Li16Nb2N8O (space group R-3), V_N^{×} center (site 1 of 2), calculated in a cell of 27 atoms | PBEsol | largest single-site spin moment (m_max) 0.308 μB
palladium monosilicide (space group P213), (001) surface, 9.8 Å slab | PBEsol | density of states within about 0.2 eV of the Fermi energy 0.386 states/eV per atom
CaPbMo2O8 (space group I-4), Nb_Mo center (site 1 of 2), substituted fraction x = 1/4 | PBEsol | substitution energy E_sub -0.4 eV
LaYO3 (space group P3m1), (11-20) surface, 9.5 Å film | BLYP | IP 3.9 eV
BTaO4 (space group I41/amd) | PBEsol | length of lattice vector a 6.221 Å | c 5.491 Å | D_calc 7.993 g/cm3 | ⟨dNN⟩ 1.567 Å | minimum interatomic distance 1.472 Å [measured: a = 6.213, c = 5.486 Å (zircon type), density 7.86 g/cm³ (behierite)]
CsAuIBr2 (space group Fmmm) | PBE (remark: doubtful) | mean nearest-neighbour distance of Br 2.494 Å | mean nearest-neighbour distance of I 2.787 Å
Al4Ga2Te3Se3, Pb_Ga center (next to 1 Al and 3 Se) in a sheet, x_Pb = 25% | HSE06 | calculated largest energy gap near the Fermi level 0.711 eV | calculated E_LUMO − E_HOMO 0.575 eV | largest single-site spin moment (m_max) 0.202 μB
Ga3NAs2 (space group Imm2), (100) surface, 7.6 Å slab | PBEsol+D3(BJ) | IP 5.3 eV
CoAgCu (space group I4mm), (110) surface, 5.5 Å slab | LDA | surface energy 1.8 J/m²
InAlO3 (space group R3m), (11-20) surface, 8.2 Å slab | r2SCAN | calculated minimum direct energy gap 1.941 eV
Ga8Se5S3 (space group Cm) | PBE+D3(BJ) | mean spacing of neighbouring layers 7.864 Å
zirconium titanate (space group Pmma), Nb_Ti center, x_Nb = 25% | LDA (remark: doubtful) | net spin magnetic moment per cell 0.000 μB | largest single-site spin moment (m_max) 0.000 μB
YPbPS (space group P4/mmm) | PET-OMAD-S (machine-learned potential) | c44 19.96 GPa
WGeSi (space group I4mm), (110) surface, 11.5 Å slab | rev-vdW-DF2 | work function 4.6 eV
TaTi2Se6, P substituting for Se (next to 3 Ti) in a sheet, 16.7% P | PBEsol | work function 5.3 eV
ZrSnTe (space group P4/nmm), (100) surface, 6.2 Å slab | PBE | surface energy 1.0 J/m²